Computed values

| Formula | Space group | Case | Method | Remark | Result |
|---|---|---|---|---|---|
| orthorhombic IrPtSi2 | Pmn21, orthorhombic | - | PET-OMat-S (machine-learned potential) | - | G_Hill 95.95 GPa; E_VRH 248.6 GPa |
| YScTa2O8 | P2 | +2% uniaxial strain along [010], other dimensions held | PBE | - | calculated lowest direct band-gap energy E_dir 4.177 eV |
| monoclinic HfGeSi2O8 | Pm, monoclinic | +1.5% biaxial strain in the (010) plane | PBEsol | - | m_h* (harmonic average over directions) 1.685 mₑ; strain energy E_s 5.467 meV atom⁻¹; mean in-plane stress σ_∥ (positive = tensile) 6.381 GPa |
| orthorhombic Fe2MnPd2Ni3 | Pmm2, orthorhombic | - | LDA | not the ground state | net magnetization 1.52 μB/atom |